Q: What does r²SCAN give for Cu5Pt5Y2 (Pmmm)?
A: The plasma frequency ωp is 4.56 eV, the root mean square (RMS) electron velocity on the Fermi surface is 6.45 ×10⁵ m/s, the electrical resistivity times electron MFP is 16.4 ×10⁻¹⁶ Ω m², the smallest principal plasma frequency is 4.11 eV, the maximum plasma energy ħω_p is 5.08 eV and the ρ0λ along the best axis is 13.7 ×10⁻¹⁶ Ω m².

Task: estimate the r²SCAN result for PdIrSi2 (Pmc2_1).
Answer: average interband ε₂ between 800 and 2500 nm 14

Task: estimate the r²SCAN result for CaMg2Zn2Sn2 (R-3m).
Answer: CIELAB lightness L* 83, CIELAB a* (+ red, − green) -2, yellowness (b*) -3 and CIELAB chroma C* 4

Task: estimate the r²SCAN result for Zn17Mg2 (R-3m).
Answer: formation enthalpy -0.02 eV atom⁻¹

Task: estimate the r2SCAN+rVV10 result for SrZn2Bi2 (I4/mmm).
Answer: average interband ε₂ between 800 and 2500 nm 12

Q: What does r²SCAN give for La6CO2N3 (C2/m)?
A: The volume is 18.5 Å³ per atom.

Q: What does r²SCAN give for Cu2BaF8 (P-1)?
A: The mean Bader effective charge QB of Ba is 1.79 e, the mean Bader effective charge QB of Cu is 1.74 e and the mean Bader effective charge QB of F is -0.66 e.

Task: estimate the r²SCAN result for ZnPd2Y5 (I4/mcm).
Answer: magnetic moment per atom 0.09 μB per atom

Task: estimate the r2SCAN+rVV10 result for La4SeS5 (Immm).
Answer: energy offset between the first and second valence bands 0.01 eV

Q: What does r²SCAN give for Ru4Bi3YO14 (R-3m)?
A: The compression modulus is 192 GPa.

Task: estimate the r2SCAN+rVV10 result for PuCeBr6 (C2/m).
Answer: formation enthalpy -1.98 eV atom⁻¹

Q: What does r²SCAN give for PtIrRhTi (Pmmm)?
A: The free-carrier plasma energy without interband screening is 5.38 eV, the smallest principal Drude plasma energy ħω_p is 5.12 eV, the lowest plasmon energy is 12.05 eV, the total solar absorptance of an opaque surface is 37 %, the visible light transmittance of a 10 nm film is 8 % and the spectral width of the hyperbolic regime is 0.00 eV.